First-principles data

r2SCAN on HSE06 geometries run on α-quartz SiO2 (P3221), Ir on Si's site, charge 0, spin 3/2, about C1 symmetry, nucleus: Ir with 4 O at 1.84 to 1.86 Å, part of the defect and with the most spin finished: Voronoi atomic spin population ρ = 1.831 electrons
DD-PBE0 on HSE06 geometries run on 4H-SiC (P6₃mc, No. 186), O interstitial adjacent to Cl at the C position, 4H polytype, charge 0, spin 1/2, on the quasi-cubic site of C, about Cs symmetry, nucleus: Si with 3 C at 1.85 Å, 1 Cl at 2.21 Å and 2 Si at 2.59 Å, with the most spin finished: Voronoi atomic spin population ρ = 0.322 electrons
r2SCAN on HSE06 geometries run on diamond cubic Si (Fd-3m), Al on Si's site next to In on Si's site, charge -1, spin 1/2, about C3v symmetry, nucleus: In with 3 Si at 2.52 Å and 1 Al at 2.71 Å, part of the defect, 2.71 Å from the atom with the most spin finished: Voronoi atomic spin population ρ = 0.239 electrons
r2SCAN on HSE06 geometries run on monoclinic HfO2 (P21/c), F on O's site next to F on O's site, charge -1, spin 1/2, on the O site with 3 Hf at a mean 2.08 Å and the O site with 3 Hf at a mean 2.08 Å, about C1 symmetry, nucleus: F with 3 Hf at 2.23 to 2.33 Å, 1 F at 2.28 Å and 2 O at 2.53 to 2.54 Å, part of the defect, 2.23 Å from the atom with the most spin finished: Voronoi atomic spin population ρ = 0.017 electrons
r2SCAN on HSE06 geometries run on β-Si3N4 (P63/m), vacancy of N, charge 0, spin 1/2, on the N site with 3 Si at a mean 1.73 Å, about Cs symmetry, nucleus: Si with 3 N at 1.76 to 1.80 Å, 3.02 Å from the atom with the most spin finished: Voronoi atomic spin population ρ = 0.101 electrons